First-principles data

m-HfO2, S_{O}-H_{i} pair, charge 0, spin 1/2, on the O site with 3 Hf at a mean 2.08 Å, about C1 symmetry, nucleus: S with 1 H at 1.84 Å and 3 Hf at 2.39 to 2.57 Å, part of the defect, 1.84 Å from the atom with the most spin by HSE06 (remark: this charge is never the stable one; the isotropic part lacks core polarization) -> principal ³³S hyperfine value (smallest in size) -12.6 MHz, principal ³³S hyperfine value (middle in size) -13.6 MHz, principal ³³S hyperfine value (largest in size) 86.3 MHz
O interstitial near the amorphous HfO2/amorphous Al2O3 interface, 1.9 Å deep in a-Al2O3 from interface 1, coordination 1 Al + 2 Hf (q = +2), 2 Al + 1 Hf (q = -2) by HSE06 (remark: one site in one model; the defect moves or rebonds away from this site; not converged with the cell's size; its depth differs with its charge; this method missed its lab check; includes rebonding) -> mass-weighted displacement ΔQ between the charge states (0/-2) 18.9 amu^½ Å